Calculated properties

crystal & symmetry & case & theory & remark & net spin moment [μ_B/atom] \\
\hline
Ti$_{5}$Co$_{7}$(10$\bar{1}$0) surface & #164 & 4.1 Å film & DFT (PBEsol) & - & 0.22 \\
MnSb$_{2}$O$_{6}$ (manganese antimonate) & #162 & (11$\bar{2}$0) surface, 10.4 Å film & r2SCAN meta-GGA & - & 0.56 \\
Li$_{2}$EuGeS$_{4}$(100) surface & #121 & 16.2 Å film & HSE06 hybrid DFT & - & 0.88 \\
ZrCoNiIn & #216 & - & BEEF-vdW & - & 0.30 \\
Co5NiCu & R3m & (11-20) surface, 6.1 Å film & DFT (PBEsol) & - & 1.33 \\
CrPd$_{3}$Au(110) surface & #15 & 8.6 Å film & r2SCAN+rVV10 & not the ground state & 0.77 \\
Cr$_{2}$Pd$_{3}$Pt$_{5}$ & #6 & - & HSE06 hybrid DFT & not the ground state; doubtful: the cell isn't fully relaxed & 0.64 \\
Fe$_{6}$In$_{2}$Sn$_{3}$Pb & #44 & - & HSE06 hybrid DFT & not the ground state & 1.38 \\
KRuPb$_{2}$O$_{6}$(010) surface & #14 & 12.5 Å film & HSEsol & - & 0.16 \\
PtNi$_{2}$Ag$_{3}$O$_{6}$(010) surface & #12 & 13.5 Å film & r2SCAN meta-GGA & - & 0.25 \\
Fe$_{4}$NiAl$_{3}$ & #65 & - & HSE06 hybrid DFT & - & 1.28 \\
Mn$_{3}$B$_{2}$(101) surface & #127 & 6.4 Å film & AM05 & - & 0.79 \\
Mg$_{2}$Ga$_{2}$AlVS$_{6}$Se$_{2}$ & #8 & - & DFT (PBEsol) & - & 0.14 \\
FePt$_{4}$(10$\bar{1}$1) surface & #166 & 9.4 Å film & r2SCAN meta-GGA & - & 0.79 \\
Na$_{2}$Li$_{2}$NpO$_{5}$(010) surface & #8 & 9.0 Å film & HSE06 hybrid DFT & - & 0.10 \\
CoAg & P3m1 & (11-20) surface, 5.4 Å film & DFT (PBEsol) & - & 0.87 \\
DyAgTe$_{2}$ & #113 & - & TASK & - & 1.25 \\
PbS$_{2}$ (lead(IV) sulfide) & - & slab cut parallel to the (010) plane, about 10 Å thick, with Mn for the outermost Pb & HSE06 hybrid DFT & - & 1.11 \\
Mn$_{6}$Fe$_{4}$CoGe & #38 & - & DFT (PBEsol) & - & 1.54 \\
Ti$_{3}$Co$_{2}$Cu(10$\bar{1}$0) surface & #164 & 7.2 Å film & DFT (PBEsol) & - & 0.00 \\
TaNbVO$_{6}$ & #8 & - & PBEsol+SOC & - & 0.33 \\
DyMn$_{2}$Ge$_{2}$ & #139 & - & PBEsol+SOC & - & 1.70 \\
HfVSe4 & P21/m & sheet, 2 layers & HSE06+D3(BJ) & doubtful: the cells may be in different spin or electronic states, so their differences needn't come from the stated change & 0.21 \\
Tl$_{2}$VF$_{6}$ & #225 & - & SCAN+rVV10 & - & 0.11 \\
Hf$_{5}$Mn$_{4}$Ga(110) surface & #123 & 6.7 Å film & HSE06 hybrid DFT & - & 1.00 \\
Ni$_{4}$Cu & #87 & - & DFT (PBEsol) & - & 0.42 \\
CaCr$_{2}$O$_{6}$ & #12 & - & r2SCAN+SOC & - & 0.22 \\
Fe$_{4}$B$_{3}$(001) surface & #15 & 3.7 Å film & DFT (PBEsol) & - & 0.97 \\
Cs$_{2}$AuMnBr$_{6}$(100) surface & #139 & 15.4 Å film & r2SCAN+rVV10 & - & 0.40 \\
CuF3 & C2/m & sheet, 1 layer & PBEsol+SOC & - & 0.50 \\
Ni$_{5}$Ge(010) surface & #65 & 5.2 Å film & DFT (PBEsol) & - & 0.23 \\
FeNb$_{2}$S$_{6}$ & #12 & atomically thin sheet, 1 layer & rVV10 & - & 0.23 \\